Simulation summary

HSE predicts that the point defect V_C^0 (site 1 of 2) in Ti6TaSiC4 (P-6m2, hexagonal) (48-atom host supercell, chemical potentials taken from the elemental phases) (remark: doubtful: it includes the strain energy of another functional's geometry) has a defect formation energy of 2.55 eV.
v2-sregTM gives TiTa2WN4 (P3m1) a calculated band gap of 0.00 eV.
HSE gives the point defect Au_i^0 in Zr4AuGa (P4/mcc, tetragonal) (24-atom host supercell, chemical potentials taken from the elemental phases) (remark: doubtful: it includes the strain energy of another functional's geometry) a defect formation energy of 1.88 eV.
GGA-PBEsol gives the point defect Si_As (site 3 of 5) in In3Al3PAs5 (Pm, monoclinic) (1/10 substitution) a substitution energy of 1.44 eV.
SCAN gives a neutral Mg vacancy in CsRbMg2Sb2 (P4mm) (24-atom cell) (remark: doubtful: the moment doesn't fit the electron count, so bands are partly filled on this k-mesh) a net spin moment of the cell of 1.5 μB and a largest spin moment on one atom of 0.151 μB.
optPBE-vdW predicts that Mg7ZnSeTe7 (Pmm2, orthorhombic) has a hole mass (harmonic mean over directions) of 0.438 m_e and an energy of mixing from Mg8SeTe7 and Zn8SeTe7 in the Pmm2 structure of 4.374 meV/atom.
r²SCAN+D3(BJ)-ATM predicts that the point defect As_S (site 1 of 4) in CdHgSSe (Cm, monoclinic) (1/8 substitution) (remark: doubtful: it includes the strain energy of another functional's geometry) has a substitution energy of 1.87 eV.
GGA-PBEsol predicts that Sr4Mg3Al (P4/mmm, tetragonal) has a bulk modulus of 23 GPa.